DFT results

* low-density a-InGaZnO₄ (ρ = 4.75 g/cm³), O atom (bonded to 2 In, 1 Ga and 1 Zn at 1.88 to 2.25 Å), pristine, quenched model 7: HSE06 on r2SCAN geometries (remark: such values missed their lab check; a learned potential made the glass) NQCC C_Q for ¹⁷O -2.10 MHz
* amorphous In-Ga-Zn-O (In:Ga:Zn = 1:1:4), O atom (bonded to 1 In, 1 Ga and 1 Zn at 1.86 to 2.09 Å), pristine, quenched model 2: LAK on r2SCAN geometries (remark: such values missed their lab check; a learned potential made the glass) NQCC C_Q for ¹⁷O -3.66 MHz
* amorphous In-Ga-Zn-O (In:Ga:Zn = 5:1:3), O atom (bonded to 1 In, 2 Ga and 1 Zn; 2.64 Å from the defect) at an O vacancy (charge 0; the missing O was bonded to 3 In and 1 Zn; nearest metals Zn at 1.6 Å, In at 2.0 Å, In at 2.2 Å, In at 2.4 Å and In at 3.6 Å): HSE06 on r2SCAN geometries (remark: such values missed their lab check; a learned potential made the glass; it may ionize in a larger cell) NQCC C_Q for ¹⁷O 3.12 MHz
* amorphous In-Ga-Zn-O (In:Ga:Zn = 1:3:2), O atom (bonded to 3 Ga; 3.02 Å from the defect) at an O vacancy holding one H (charge -1; as H on metal; the missing O was bonded to 1 In, 1 Ga and 2 Zn; nearest metals Zn at 1.4 Å, Ga at 1.6 Å, Zn at 2.3 Å, In at 2.4 Å and Ga at 3.4 Å): HSE06 on r2SCAN geometries (remark: such values missed their lab check; a learned potential made the glass; it may ionize in a larger cell; metals trap two of the electrons, and in HSE06 such forms are almost never as stable as charge +1) NQCC C_Q for ¹⁷O 6.08 MHz
* amorphous In-Ga-Zn-O (In:Ga:Zn = 2:1:1), O atom (bonded to 3 In; to 4 In without the defect; 2.96 Å from the defect) at interstitial H (charge -1; as H on metal; nearest metals In at 1.7 Å, In at 2.1 Å, Zn at 2.5 Å, In at 3.2 Å and In at 3.4 Å): r²SCAN (remark: such values missed their lab check; a learned potential made the glass; usually not the lowest form at this charge; includes a lasting rearrangement of the glass) NQCC C_Q for ¹⁷O 5.96 MHz, asymmetry ηQ of the quadrupole coupling tensor 0.28
* amorphous In-Ga-Zn-O (In:Ga:Zn = 1:3:6), O atom (bonded to 2 Ga and 1 Zn; 3.71 Å from the defect) at an O vacancy holding two H (charge +2; as one H on metal and a hydroxyl; the missing O was bonded to 1 Ga and 3 Zn; nearest metals Ga at 1.7 Å, Zn at 2.0 Å, Zn at 2.1 Å, Zn at 2.4 Å and Ga at 3.3 Å): LAK on r2SCAN geometries (remark: such values missed their lab check; a learned potential made the glass; includes a lasting rearrangement of the glass) NQCC C_Q for ¹⁷O 4.05 MHz
* amorphous In-Ga-Zn-O (In:Ga:Zn = 1:2:1), O atom (bonded to 1 In and 2 Ga; 2.81 Å from the defect) at an O vacancy (charge +2; the missing O was bonded to 2 In and 1 Ga; nearest metals In at 2.4 Å, Ga at 2.6 Å, Ga at 2.8 Å, In at 3.0 Å and Ga at 3.2 Å): r²SCAN (remark: such values missed their lab check; a learned potential made the glass) NQCC C_Q for ¹⁷O 4.80 MHz, asymmetry ηQ of the quadrupole coupling tensor 0.78
* amorphous In-Ga-Zn oxide (In:Ga:Zn = 5:1:6), O atom (neighbours Ga at 1.92 Å (which has 5 O), In at 2.25 Å (5 O), In at 2.27 Å (5 O), In at 2.43 Å (6 O), In at 2.51 Å (6 O); 2.55 Å from the defect) at interstitial H (charge -1; as H on metal; nearest metals In at 2.1 Å, In at 2.2 Å, In at 2.2 Å, In at 2.9 Å and Zn at 2.9 Å): LAK on r2SCAN geometries (remark: such values missed their lab check; a learned potential made the glass; usually not the lowest form at this charge; the sign means little, as η is near 1) NQCC C_Q for ¹⁷O 1.91 MHz, asymmetry ηQ of the quadrupole coupling tensor 0.95